We ran hybrid DFT (HSE06) on H interstitial near the nitrided SiO2/4H-SiC interface on the polar (0001) and (000-1) faces (d = 1.1 Å into a-SiO2 from interface #1, 4H-SiC(0001) (Si face)/SiO2 (nitrided), CN = 1 (to C) for q = +2, CN = 1 (to Si) for q = -1) (remark: one site in one model; shallow levels aren't counted) and found that its stable charge with the Fermi level at the VBM of 4H-SiC is 1 e and its stable charge with the Fermi level at the CBM of 4H-SiC is -1 e.
We ran HISS on a near-interface V_O at the 4H-SiC(0001)/Al2O3 interface (4.3 Å inside the a-Al2O3 layer, measured from interface 2 with the C-face (000-1) of 4H-SiC, site bonded to 3 Al atoms) (remark: one site in one model; shallow levels aren't counted; a lower structure may be missing) and found that its stable charge with the Fermi level at the VBM of 4H-SiC is 2 e and its stable charge with the Fermi level at the CBM of 4H-SiC is 0.00 e.